At the r2SCAN+rVV10 level, Co₃Ta₂Te₁₀ (cobalt tantalum telluride) (space group C2/m, monoclinic) shows a density ρ of 7.93 g cm⁻³, an energy relative to the most stable decomposition products of 31 meV/atom, an energy of cohesion of 4.04 eV atom⁻¹ and a density of states at the Fermi level of 0.33 per eV per atom.
According to r²SCAN, the (111) facet of intermetallic Co₈IrPt₂₃ (space group P4/mmm, tetragonal) (slab: large) has a DFT-r2SCAN H₂O adsorption energy of -0.61 eV, a DFT-r2SCAN NH₃ adsorption energy of -1.38 eV and a ΔEad(H₂O) − ΔEad(NH₃) from DFT with r²SCAN of 0.77 eV.
At the r²SCAN level, HgZnAs2P2 (space group P21/c) shows a magnetic moment of 0.0 μB per atom.
At the HSE06+D3 level, NiTi6S14 (space group R-3) shows a cell volume per atom of 19 Å^3/atom.